Computed values

When PbThTe (I4/mmm) (wavelength: 1550, thickness: 10) is calculated with r2SCAN+rVV10, from the optical spectrum, the free-carrier plasma frequency ω_p is 4.32 eV.